Computed values

OFR2 predicts that MnFe8Ni3 intermetallic in Pmmm, No. 47 (at 7.5 GPa) has a magnetic moment of 2.2 μ_B/atom.

vdW-DF-cx predicts that Ni in R-3m, No. 166 has a density of states N(E) averaged over approximately EF ± 0.2 eV of 1.796 states/eV per atom, an average vF of 2.159 10⁵ m/s, a degree of spin polarisation around EF of -80.98 % and a largest atomic spin magnetic moment of 0.635 μB. Measurements on Ni (fcc, Fm-3m) find an ordered moment of 0.6 μB (for Ni, 0 K, neutron diffraction).

DFT (PBEsol) predicts that the palladium nickel boride PdNi2B in Cmcm, No. 63 (+1% biaxial strain in the (001) plane, other dimensions held) has a density of states N(E) averaged over approximately EF ± 0.2 eV of 0.648 states/eV per atom, an E_strain of 3.197 meV/atom and a mean biaxial stress (tension positive) of 4.973 GPa.

DFT (PBEsol) gives MoCo2Al3 intermetallic in P4/mmm, No. 123 a lowest zone-centre optic mode frequency (negative when imaginary) of 121.5 cm-1.

MS-B86bl predicts that Hf2TaVCr8 intermetallic in P-4m2, No. 115 has a density of states N(E) averaged over approximately EF ± 0.4 eV of 0.723 states/eV per atom.

TM gives Co5Ni6Al intermetallic in Immm, No. 71 a magnetic moment of 1.0 μ_B/atom.

DFT (PBEsol) predicts that Hf3ZnO in Cmcm (on the lattice of Hf3NiO) has a density of states N(E) averaged over approximately EF ± 0.2 eV of 0.603 states/eV per atom.

evGW0@r²SCAN gives C2N2S in Pbca, No. 61 a theoretical energy band gap of 7.3 eV.

hybrid DFT (HSE06) gives wurtzite MgTe in P63mc (+5.4% shear strain between [1-100] and [11-20]) a theoretical energy band gap of 3.2 eV. Experiment gives unstrained MgTe (β, wurtzite, P63mc) a band gap of 3.49 eV (direct).

DFT (PBEsol) gives 2H-CsNiF3 (spins ferromagnetic) an enthalpy of formation of -2.1 eV per atom.

PET-OMat-S+D3(BJ) (machine-learned potential) predicts that the strontium vanadium iodide SrVI4 in P2/m, No. 10 has a bulk modulus B0 of 16 GPa.

BEEF-vdW gives the yttrium cobalt palladium carbide Y2CoPdC in P4/mmm, No. 123 (+2% biaxial strain in the (001) plane) a density of states N(E) averaged over approximately EF ± 0.2 eV of 0.501 states/eV per atom, an E_strain of 10.50 meV/atom and a mean biaxial stress (tension positive) of 4.571 GPa.

DFT (r2SCAN) predicts that WCu7 in Fm-3m has an enthalpy of formation of 0.4 eV per atom.

DFT (PBEsol) gives MoCrPt6 intermetallic in P4/mmm, No. 123 (+1% biaxial strain in the (100) plane) a density of states N(E) averaged over approximately EF ± 0.2 eV of 0.914 states/eV per atom, a degree of spin polarisation around EF of 45.27 %, a largest atomic spin magnetic moment of 3.132 μB, an E_strain of 3.034 meV/atom and a mean biaxial stress (tension positive) of 3.313 GPa.

Stillinger-Weber (force field) predicts that ordered HgS0.6Se0.4 in Cm, No. 8 (+2.4% uniaxial strain along [010]) has an E_strain of 2.833 meV/atom and a uniaxial stress σ (positive in tension) of 1.441 GPa.

DFT (PBEsol) gives TiCo7 in Fm-3m (-0.75% biaxial strain in the (001) plane) an atomic volume of 11 Å^3/atom.

DFT (PBEsol) gives PbTi2HfO6 in Fm-3m (at 8 GPa) an atomic volume of 11 Å^3/atom.

DFT (r2SCAN) predicts that K3BBi2 in C2/c, No. 15 has a hole conductivity effective mass (directional harmonic mean) of 0.576 m₀.

r²SCAN+D3(BJ) gives NbSn2SSe5 in P3m1, No. 156 (remark: doubtful: it includes the strain energy of another functional's geometry) an enthalpy of formation of -0.6 eV per atom.

DFT (PBEsol) gives Co7Pb intermetallic in I4/mmm, No. 139 an atomic volume of 12 Å^3/atom.

DFT (LDA) predicts that the cesium rubidium manganese oxide CsRb2MnO4 in I-42m, No. 121 (at 0.5 GPa) has a magnetic moment of 0.2 μ_B/atom.

DFT (r2SCAN) predicts that Co7Pt intermetallic in Fm-3m, No. 225 has a density of states N(E) averaged over approximately EF ± 0.2 eV of 0.820 states/eV per atom, a degree of spin polarisation around EF of -66.68 % and a largest atomic spin magnetic moment of 1.982 μB.

SevenNet-l3i5 (machine-learned potential) gives the cobalt ruthenium nickel silicide Co3RuNi4Si4 in Cc, No. 9 (remark: doubtful: it relaxed to a cell whose proportions differ from the given one's by over 8%) an atomic volume of 11 Å^3/atom.

B1WC gives CB4Cl6O in R3m, No. 160 (at 1.5 GPa) a theoretical energy band gap of 5.3 eV.